{"compound": "AgCoS2", "space_group": "R-3m, rhombohedral", "system": "electron carriers", "method": "HSE06 + spin-orbit coupling", "Seebeck coefficient at 900 K and a carrier concentration of 1e+18 cm⁻³ [μV/K]": -719, "Seebeck coefficient at 900 K and a carrier concentration of 1e+19 cm⁻³ [μV/K]": -528, "Seebeck coefficient at 900 K and a carrier concentration of 1e+20 cm⁻³ [μV/K]": -333, "Seebeck coefficient at 900 K and a carrier concentration of 1e+21 cm⁻³ [μV/K]": -164}
{"compound": "KZnAs", "space_group": "P63/mmc", "system": "holes", "method": "r²SCAN + spin-orbit coupling", "remark": "The undoped crystal's own electrons and holes change the coefficient by 10 μV/K or more up to 10¹⁸ per cm³ at 900 K, and the second set's often at heavier doping and lower temperature too. Those values hang on the gap, and on giving electrons and holes the same relaxation time. r2SCAN usually makes a gap too narrow. HSE06 gives these bands a gap of 1.15 eV", "Seebeck coefficient at 900 K and a carrier concentration of 1e+18 cm⁻³ [μV/K]": 564, "Seebeck coefficient at 900 K and a carrier concentration of 1e+19 cm⁻³ [μV/K]": 427, "Seebeck coefficient at 900 K and a carrier concentration of 1e+20 cm⁻³ [μV/K]": 249, "Seebeck coefficient at 900 K and a carrier concentration of 1e+21 cm⁻³ [μV/K]": 104}
{"compound": "BaSrBiSbO6", "space_group": "R3", "system": "holes", "method": "r²SCAN + spin-orbit coupling", "Seebeck coefficient at 900 K and a carrier concentration of 1e+18 cm⁻³ [μV/K]": 753, "Seebeck coefficient at 900 K and a carrier concentration of 1e+19 cm⁻³ [μV/K]": 555, "Seebeck coefficient at 900 K and a carrier concentration of 1e+20 cm⁻³ [μV/K]": 356, "Seebeck coefficient at 900 K and a carrier concentration of 1e+21 cm⁻³ [μV/K]": 156}
{"compound": "tetragonal BiOBr", "system": "valence-band holes", "method": "HSE06 + spin-orbit coupling", "Seebeck coefficient at 900 K and a carrier concentration of 1e+18 cm⁻³ [μV/K]": 816, "Seebeck coefficient at 900 K and a carrier concentration of 1e+19 cm⁻³ [μV/K]": 617, "Seebeck coefficient at 900 K and a carrier concentration of 1e+20 cm⁻³ [μV/K]": 420, "Seebeck coefficient at 900 K and a carrier concentration of 1e+21 cm⁻³ [μV/K]": 227}
{"compound": "AgGaP2S6", "space_group": "C2, monoclinic", "system": "electron carriers", "method": "HSE06 + spin-orbit coupling", "Seebeck coefficient at 900 K and a carrier concentration of 1e+18 cm⁻³ [μV/K]": -549, "Seebeck coefficient at 900 K and a carrier concentration of 1e+19 cm⁻³ [μV/K]": -354, "Seebeck coefficient at 900 K and a carrier concentration of 1e+20 cm⁻³ [μV/K]": -184, "Seebeck coefficient at 900 K and a carrier concentration of 1e+21 cm⁻³ [μV/K]": -89}
{"compound": "Bi2(SO4)(TeO3)2", "space_group": "C2/c", "system": "electrons", "method": "HSE06 + spin-orbit coupling", "Seebeck coefficient at 900 K and a carrier concentration of 1e+18 cm⁻³ [μV/K]": -768, "Seebeck coefficient at 900 K and a carrier concentration of 1e+19 cm⁻³ [μV/K]": -570, "Seebeck coefficient at 900 K and a carrier concentration of 1e+20 cm⁻³ [μV/K]": -371, "Seebeck coefficient at 900 K and a carrier concentration of 1e+21 cm⁻³ [μV/K]": -172}
{"compound": "AgInGa4Te8", "space_group": "C2, monoclinic", "system": "electron carriers", "method": "r²SCAN + spin-orbit coupling", "remark": "The undoped crystal's own electrons and holes change the coefficient by 10 μV/K or more up to 10¹⁸ per cm³ at 600 K and up to 10¹⁹ at 900 K, and the second set's often at heavier doping and lower temperature too. Those values hang on the gap, and on giving electrons and holes the same relaxation time. r2SCAN usually makes a gap too narrow. HSE06 gives these bands a gap of 0.75 eV", "Seebeck coefficient at 900 K and a carrier concentration of 1e+18 cm⁻³ [μV/K]": -223, "Seebeck coefficient at 900 K and a carrier concentration of 1e+19 cm⁻³ [μV/K]": -278, "Seebeck coefficient at 900 K and a carrier concentration of 1e+20 cm⁻³ [μV/K]": -139}
{"compound": "Sn3GeO5", "space_group": "P21, monoclinic", "system": "valence-band holes", "method": "HSE06 + spin-orbit coupling", "Seebeck coefficient at 900 K and a carrier concentration of 1e+18 cm⁻³ [μV/K]": 635, "Seebeck coefficient at 900 K and a carrier concentration of 1e+19 cm⁻³ [μV/K]": 437, "Seebeck coefficient at 900 K and a carrier concentration of 1e+20 cm⁻³ [μV/K]": 247, "Seebeck coefficient at 900 K and a carrier concentration of 1e+21 cm⁻³ [μV/K]": 95}
{"compound": "Ca2V2O7", "space_group": "P-1", "system": "holes", "method": "r²SCAN + spin-orbit coupling", "remark": "The holes are so heavy that they may hop rather than move in bands, which the calculation assumes", "Seebeck coefficient at 900 K and a carrier concentration of 1e+18 cm⁻³ [μV/K]": 835, "Seebeck coefficient at 900 K and a carrier concentration of 1e+19 cm⁻³ [μV/K]": 636, "Seebeck coefficient at 900 K and a carrier concentration of 1e+20 cm⁻³ [μV/K]": 438, "Seebeck coefficient at 900 K and a carrier concentration of 1e+21 cm⁻³ [μV/K]": 243}
{"compound": "vacancy-ordered double perovskite Cs2HfI6", "system": "valence-band holes", "method": "r²SCAN + spin-orbit coupling", "Seebeck coefficient at 900 K and a carrier concentration of 1e+18 cm⁻³ [μV/K]": 768, "Seebeck coefficient at 900 K and a carrier concentration of 1e+19 cm⁻³ [μV/K]": 570, "Seebeck coefficient at 900 K and a carrier concentration of 1e+20 cm⁻³ [μV/K]": 373, "Seebeck coefficient at 900 K and a carrier concentration of 1e+21 cm⁻³ [μV/K]": 185}
{"compound": "KDyS2", "space_group": "R-3m, rhombohedral", "system": "valence-band holes", "method": "HSE06", "Seebeck coefficient at 900 K and a carrier concentration of 1e+18 cm⁻³ [μV/K]": 712, "Seebeck coefficient at 900 K and a carrier concentration of 1e+19 cm⁻³ [μV/K]": 514, "Seebeck coefficient at 900 K and a carrier concentration of 1e+20 cm⁻³ [μV/K]": 319, "Seebeck coefficient at 900 K and a carrier concentration of 1e+21 cm⁻³ [μV/K]": 148}
{"compound": "AgBi(SO4)2", "space_group": "R-3", "system": "holes", "method": "r²SCAN + spin-orbit coupling", "Seebeck coefficient at 900 K and a carrier concentration of 1e+18 cm⁻³ [μV/K]": 826, "Seebeck coefficient at 900 K and a carrier concentration of 1e+19 cm⁻³ [μV/K]": 628, "Seebeck coefficient at 900 K and a carrier concentration of 1e+20 cm⁻³ [μV/K]": 430, "Seebeck coefficient at 900 K and a carrier concentration of 1e+21 cm⁻³ [μV/K]": 230}
{"compound": "ordered SnSe0.5S1.5", "space_group": "Pm, monoclinic", "system": "valence-band holes", "method": "r²SCAN + spin-orbit coupling", "remark": "The undoped crystal's own electrons and holes change the coefficient by 10 μV/K or more up to 10¹⁸ per cm³ at 900 K, and the second set's often at heavier doping and lower temperature too. Those values hang on the gap, and on giving electrons and holes the same relaxation time. r2SCAN usually makes a gap too narrow. HSE06 gives these bands a gap of 1.75 eV", "Seebeck coefficient at 900 K and a carrier concentration of 1e+18 cm⁻³ [μV/K]": 718, "Seebeck coefficient at 900 K and a carrier concentration of 1e+19 cm⁻³ [μV/K]": 550, "Seebeck coefficient at 900 K and a carrier concentration of 1e+20 cm⁻³ [μV/K]": 355, "Seebeck coefficient at 900 K and a carrier concentration of 1e+21 cm⁻³ [μV/K]": 184}
{"compound": "YCuOS", "space_group": "P4/nmm, tetragonal", "system": "valence-band holes", "method": "r²SCAN + spin-orbit coupling", "Seebeck coefficient at 900 K and a carrier concentration of 1e+18 cm⁻³ [μV/K]": 770, "Seebeck coefficient at 900 K and a carrier concentration of 1e+19 cm⁻³ [μV/K]": 572, "Seebeck coefficient at 900 K and a carrier concentration of 1e+20 cm⁻³ [μV/K]": 375, "Seebeck coefficient at 900 K and a carrier concentration of 1e+21 cm⁻³ [μV/K]": 185}
{"compound": "InAl2N3", "space_group": "Cc, monoclinic", "system": "electron carriers", "method": "HSE06 + spin-orbit coupling", "Seebeck coefficient at 900 K and a carrier concentration of 1e+18 cm⁻³ [μV/K]": -465, "Seebeck coefficient at 900 K and a carrier concentration of 1e+19 cm⁻³ [μV/K]": -271, "Seebeck coefficient at 900 K and a carrier concentration of 1e+20 cm⁻³ [μV/K]": -107}
{"compound": "Ba2ZnGe2OS6", "space_group": "P-421m", "system": "holes", "method": "HSE06 + spin-orbit coupling", "Seebeck coefficient at 900 K and a carrier concentration of 1e+18 cm⁻³ [μV/K]": 799, "Seebeck coefficient at 900 K and a carrier concentration of 1e+19 cm⁻³ [μV/K]": 601, "Seebeck coefficient at 900 K and a carrier concentration of 1e+20 cm⁻³ [μV/K]": 402, "Seebeck coefficient at 900 K and a carrier concentration of 1e+21 cm⁻³ [μV/K]": 204}